Compound	Space group	Method	μ_0M_s [T]
Ca2Cl8PuTl	P2/m	r2SCAN+rVV10	0.16